Computed values

## Li$_3$Ni$_2$SbO$_6$ (space group C2/m)
r2SCAN+U results
theoretical density: 5.26 g cm⁻³
formation energy ΔE$_{cp}$ relative to the most competing phases: -28 meV atom⁻¹

## MgCdZn$_2$S$_4$ (space group Pc)
DFT (r2SCAN) results
theoretical density: 3.79 g cm⁻³
formation energy ΔE$_{cp}$ relative to the most competing phases: 14 meV atom⁻¹
cohesive energy E$_c$: 3.29 eV/atom

## YRu3B2 (space group P6/mmm)
DFT (r2SCAN) results
theoretical density: 8.76 g cm⁻³
cohesive energy E$_c$: 6.40 eV/atom
density of states at the Fermi level: 0.599 per eV per atom

## Cu2InBSe4 (space group I-4)
DFT (r2SCAN) results
theoretical density: 5.73 g cm⁻³
formation energy ΔE$_{cp}$ relative to the most competing phases: 51 meV atom⁻¹
cohesive energy E$_c$: 3.66 eV/atom

## Ba$_6$Pt$_3$Bi (space group P2$_1$/m)
r2SCAN+rVV10 results
theoretical density: 7.07 g cm⁻³
formation energy ΔE$_{cp}$ relative to the most competing phases: 41 meV atom⁻¹
cohesive energy E$_c$: 4.25 eV/atom
density of states at the Fermi level: 0.48 per eV per atom

## CdAlAsTe (space group R3m)
DFT (r2SCAN) results
theoretical density: 5.03 g cm⁻³
formation energy ΔE$_{cp}$ relative to the most competing phases: 122 meV atom⁻¹
cohesive energy E$_c$: 2.93 eV/atom

## 2H-WSe2 (space group P63/mmc)
r2SCAN+D4 results
theoretical density: 9.09 g cm⁻³
formation energy ΔE$_{cp}$ relative to the most competing phases: -617 meV atom⁻¹
lab value: density = 9.2 g/cm³

## Mn4FeGa (space group Cmmm), no spin
DFT (r2SCAN) results
theoretical density: 8.74 g cm⁻³
cohesive energy E$_c$: 2.92 eV/atom
density of states at the Fermi level: 1.983 per eV per atom

## Li$_2$SnSiS$_4$ (space group I$\bar{4}$2m)
r2SCAN+rVV10 results
theoretical density: 3.06 g cm⁻³
formation energy ΔE$_{cp}$ relative to the most competing phases: 23 meV atom⁻¹
cohesive energy E$_c$: 3.98 eV/atom

## gamma-Mg$_2$GeO$_4$
r2SCAN+U results
theoretical density: 4.39 g cm⁻³
formation energy ΔE$_{cp}$ relative to the most competing phases: -18 meV atom⁻¹
lab value: density = 4.389 g/cm³ (spinel, single crystal, 298 K)

## FeNi$_8$ (space group C2/m)
DFT (r2SCAN) results
theoretical density: 9.10 g cm⁻³
formation energy ΔE$_{cp}$ relative to the most competing phases: 13 meV atom⁻¹
cohesive energy E$_c$: 4.70 eV/atom
density of states at the Fermi level: 0.85 per eV per atom

## Sc$_2$Ta$_3$Ge$_4$ (space group Pnma)
DFT (r2SCAN) results
theoretical density: 9.77 g cm⁻³
formation energy ΔE$_{cp}$ relative to the most competing phases: -68 meV atom⁻¹
cohesive energy E$_c$: 5.96 eV/atom
density of states at the Fermi level: 0.30 per eV per atom

## 3R-AgInO$_2$
DFT (r2SCAN) results
theoretical density: 7.17 g cm⁻³
formation energy ΔE$_{cp}$ relative to the most competing phases: -31 meV atom⁻¹
cohesive energy E$_c$: 3.98 eV/atom

## HfZrIr (space group Fmmm)
DFT (r2SCAN) results
theoretical density: 12.72 g cm⁻³
formation energy ΔE$_{cp}$ relative to the most competing phases: 66 meV atom⁻¹
cohesive energy E$_c$: 7.14 eV/atom
density of states at the Fermi level: 0.79 per eV per atom

## Th (space group Fm-3m)
DFT (r2SCAN) results
theoretical density: 12.00 g cm⁻³
cohesive energy E$_c$: 5.92 eV/atom
density of states at the Fermi level: 1.157 per eV per atom
lab value: density = 11.72 g/cm³ (given as specific gravity), cohesive energy = 5.926 eV per atom (0 K)

## Tl$_2$TeO$_2$F$_4$ (space group C2/m)
r2SCAN+rVV10 results
theoretical density: 7.30 g cm⁻³
formation energy ΔE$_{cp}$ relative to the most competing phases: 29 meV atom⁻¹
cohesive energy E$_c$: 3.58 eV/atom

## Mg6Ga7O16 (space group I-43d)
DFT (r2SCAN) results
theoretical density: 3.70 g cm⁻³
formation energy ΔE$_{cp}$ relative to the most competing phases: 235 meV atom⁻¹
cohesive energy E$_c$: 4.84 eV/atom
density of states at the Fermi level: 0.05 per eV per atom

## Bi$_2$InTe$_4$ (space group R$\bar{3}$m)
vdW-DF-cx results
theoretical density: 7.62 g cm⁻³
formation energy ΔE$_{cp}$ relative to the most competing phases: 16 meV atom⁻¹
density of states at the Fermi level: 0.53 per eV per atom

## SrSbF$_5$ (space group Pbcm)
r2SCAN+rVV10 results
theoretical density: 4.79 g cm⁻³
formation energy ΔE$_{cp}$ relative to the most competing phases: -38 meV atom⁻¹
cohesive energy E$_c$: 4.62 eV/atom

## CrAl$_6$ (space group Cmcm)
revTPSS results
theoretical density: 3.27 g cm⁻³
density of states at the Fermi level: 0.50 per eV per atom

## Cu8Ga7AlO16 (space group P1)
DFT (r2SCAN) results
theoretical density: 5.66 g cm⁻³
formation energy ΔE$_{cp}$ relative to the most competing phases: 178 meV atom⁻¹
cohesive energy E$_c$: 4.56 eV/atom

## NaTiBO$_4$ (space group I$\bar{4}$)
DFT (r2SCAN) results
theoretical density: 2.75 g cm⁻³
formation energy ΔE$_{cp}$ relative to the most competing phases: 59 meV atom⁻¹
cohesive energy E$_c$: 6.08 eV/atom

## CaLaFeMoO6 (space group Pc)
r2SCAN+U results
theoretical density: 5.82 g cm⁻³
formation energy ΔE$_{cp}$ relative to the most competing phases: 17 meV atom⁻¹

## NdZn$_3$V$_4$O$_{12}$ (space group Im$\bar{3}$)
DFT (r2SCAN) results
theoretical density: 6.04 g cm⁻³
formation energy ΔE$_{cp}$ relative to the most competing phases: 77 meV atom⁻¹
density of states at the Fermi level: 0.14 per eV per atom

## SrRh$_3$P$_2$ (space group C2/m)
DFT (r2SCAN) results
theoretical density: 7.86 g cm⁻³
formation energy ΔE$_{cp}$ relative to the most competing phases: 68 meV atom⁻¹
cohesive energy E$_c$: 5.08 eV/atom
density of states at the Fermi level: 0.39 per eV per atom

## Ge$_5$Te$_6$ (space group R$\bar{3}$m)
DFT (r2SCAN) results
theoretical density: 6.15 g cm⁻³
formation energy ΔE$_{cp}$ relative to the most competing phases: 40 meV atom⁻¹
cohesive energy E$_c$: 3.02 eV/atom
density of states at the Fermi level: 0.59 per eV per atom

## Ti2Si3 (space group Fmmm)
DFT (PBEsol) results
theoretical density: 4.15 g cm⁻³
formation energy ΔE$_{cp}$ relative to the most competing phases: 98 meV atom⁻¹
density of states at the Fermi level: 0.22 per eV per atom

## Zr5Pb3 (space group P63/mcm)
DFT (PBEsol) results
theoretical density: 9.76 g cm⁻³
formation energy ΔE$_{cp}$ relative to the most competing phases: -7 meV atom⁻¹
density of states at the Fermi level: 0.59 per eV per atom

## PdTeI (space group P4$_2$/mmc)
r2SCAN+rVV10 results
theoretical density: 6.81 g cm⁻³
formation energy ΔE$_{cp}$ relative to the most competing phases: -36 meV atom⁻¹
cohesive energy E$_c$: 3.15 eV/atom
density of states at the Fermi level: 0.31 per eV per atom

## FeV2S4 (space group C2/m)
DFT (r2SCAN) results
theoretical density: 4.08 g cm⁻³
formation energy ΔE$_{cp}$ relative to the most competing phases: 27 meV atom⁻¹
cohesive energy E$_c$: 4.70 eV/atom
density of states at the Fermi level: 0.11 per eV per atom

## Ba2AlSi (space group Amm2)
DFT (r2SCAN) results
theoretical density: 3.94 g cm⁻³
formation energy ΔE$_{cp}$ relative to the most competing phases: 34 meV atom⁻¹
cohesive energy E$_c$: 3.48 eV/atom
density of states at the Fermi level: 0.36 per eV per atom

## ScZrN2 (space group R-3m)
r2SCAN+rVV10 results
theoretical density: 5.86 g cm⁻³
formation energy ΔE$_{cp}$ relative to the most competing phases: 11 meV atom⁻¹
cohesive energy E$_c$: 7.12 eV/atom
density of states at the Fermi level: 0.24 per eV per atom